1. ferroelectric LiTaO3, p-type conduction: PBEsol on HSE06 bands + SOC conductivity effective mass along a at 300 K 2.7 m_e, conductivity effective mass m*σ along c (T = 300 K) 3.5 m_e
2. ordered Sc0.5Al0.5N (space group Pmc2_1, no. 26), electron carriers: PBEsol on HSE06 bands (remark: Along at least one direction, the mobility isn't converged; The power factor isn't converged with the carriers' mesh of wavevectors) conductivity effective mass along a at 300 K 0.69 m_e, b-axis conductivity mass at 300 K 0.91 m_e, conductivity effective mass m*σ along c (T = 300 K) 0.85 m_e
3. ordered Mg0.5Zn0.5Se (space group P-4m2, no. 115), p-type conduction: PBEsol on HSE06 bands + SOC conductivity effective mass along a at 300 K 0.93 m_e, conductivity effective mass m*σ along c (T = 300 K) 1.0 m_e
4. CuAu-ordered GaAs0.5P0.5, p-type conduction: PBEsol on HSE06 bands + SOC conductivity effective mass along a at 300 K 0.43 m_e, conductivity effective mass m*σ along c (T = 300 K) 0.46 m_e
5. wurtzite-derived Mg2PN3, electron carriers: PBEsol on HSE06 bands conductivity effective mass along a at 300 K 0.40 m_e, b-axis conductivity mass at 300 K 0.38 m_e, conductivity effective mass m*σ along c (T = 300 K) 0.45 m_e
6. ordered Hf0.5Zr0.5O2 (space group P2_1, no. 4), p-type conduction: PBEsol on HSE06 bands + SOC conductivity effective mass along a at 300 K 6.8 m_e, b-axis conductivity mass at 300 K 2.5 m_e, conductivity effective mass m*σ along c (T = 300 K) 1.2 m_e
7. β-GaS (space group P63/mmc), holes: PBEsol on HSE06 bands conductivity effective mass along a at 300 K 2.6 m_e, conductivity effective mass m*σ along c (T = 300 K) 0.22 m_e
8. hexagonal ZnS, p-type conduction: PBEsol on HSE06 bands + SOC conductivity effective mass along a at 300 K 1.0 m_e, conductivity effective mass m*σ along c (T = 300 K) 1.5 m_e
9. chalcopyrite ZnGeP2 (space group I-42d), holes: PBEsol on HSE06 bands + SOC (remark: The power factor isn't converged with the carriers' mesh of wavevectors) conductivity effective mass along a at 300 K 0.48 m_e, conductivity effective mass m*σ along c (T = 300 K) 0.40 m_e